DFT results

ferroelectric orthorhombic HfO2, Cu_i migration, path: the lowest for long-range travel along one line, charge +2
functional: DFT-r2SCAN
remark: the supercell may bias an open shell's anisotropy; not checked against measurements
lowest principal value of the elastic dipole difference, saddle point minus orientation-averaged ground state (positive = expansive): -6.4 eV
intermediate principal component of the activation elastic dipole, saddle point minus orientation-averaged ground state (positive if it expands the crystal): 0.5 eV
largest principal value of the saddle-point elastic dipole tensor relative to the orientationally averaged ground-state dipole tensor (positive for lattice expansion): 15.2 eV

corundum (Al2O3), V_Al-mediated Hf_Al diffusion, path: the lowest for long-range travel within one plane, charge -2
functional: DFT-r2SCAN
remark: not checked against measurements
lowest principal value of the elastic dipole difference, saddle point minus orientation-averaged ground state (positive = expansive): 0.0 eV
intermediate principal component of the activation elastic dipole, saddle point minus orientation-averaged ground state (positive if it expands the crystal): 3.3 eV
largest principal value of the saddle-point elastic dipole tensor relative to the orientationally averaged ground-state dipole tensor (positive for lattice expansion): 19.5 eV

diamond cubic Si, V_Si-mediated B_Si diffusion, path: the lowest for long-range travel, charge 0
functional: DFT-HSE06
remark: a rival form or path lies close; the same calculation in r2SCAN missed its lab check
lowest principal value of the elastic dipole difference, saddle point minus orientation-averaged ground state (positive = expansive): -17.2 eV
intermediate principal component of the activation elastic dipole, saddle point minus orientation-averaged ground state (positive if it expands the crystal): -5.5 eV
largest principal value of the saddle-point elastic dipole tensor relative to the orientationally averaged ground-state dipole tensor (positive for lattice expansion): 6.3 eV

4H-SiC, Ge_i migration, path: the lowest for long-range travel within one plane, charge +2
functional: DFT-r2SCAN
remark: a rival form or path lies close; not checked against measurements
lowest principal value of the elastic dipole difference, saddle point minus orientation-averaged ground state (positive = expansive): -3.5 eV
intermediate principal component of the activation elastic dipole, saddle point minus orientation-averaged ground state (positive if it expands the crystal): 0.3 eV
largest principal value of the saddle-point elastic dipole tensor relative to the orientationally averaged ground-state dipole tensor (positive for lattice expansion): 10.9 eV